Calculated properties

At the r²SCAN+rVV10 level, the NbC(100)/1L-ZrNCl junction shows a unrelaxed work of separation of 0.614 J/m², a spacing of 2.94 Å, a work function of the contact of 3.68 eV and a change of vacuum level on adding the sheet of 0.987 eV.
At the r²SCAN+rVV10 level, the VN(100)/1L-phosphorene junction shows a unrelaxed work of separation of 0.823 J/m², a spacing of 2.86 Å, a work function of the contact of 3.80 eV and a change of vacuum level on adding the sheet of 0.517 eV.
At the r²SCAN+rVV10 level, the Au(111)/1L-α-In<sub>2</sub>Se<sub>3</sub> (tetrahedral In down) junction shows a unrelaxed work of separation of 0.518 J/m², a spacing of 2.84 Å, a work function of the contact of 5.19 eV and a change of vacuum level on adding the sheet of 0.657 eV.
According to r²SCAN+rVV10, monolayer ZrS2 on TiS2 has a unrelaxed work of separation of 0.245 J/m², a spacing of 3.25 Å, a work function of the contact of 5.99 eV and a change of vacuum level on adding the sheet of -0.0585 eV.